Task: estimate the r2SCAN result for Mg4Pt2InGe in P-6m2.
Answer: cell volume per atom 18.7 Å³/atom

Task: estimate the r2SCAN+rVV10 result for Cd2Cl3F in C2/m.
Answer: cell volume per atom 24.2 Å³/atom

Task: estimate the r2SCAN result for Fe5Rh in Cmmm.
Answer: cell volume per atom 12.3 Å³/atom

Q: What does r2SCAN give for Ho5Ir2O12 in C2/m?
A: The cell volume per atom is 13.0 Å³/atom.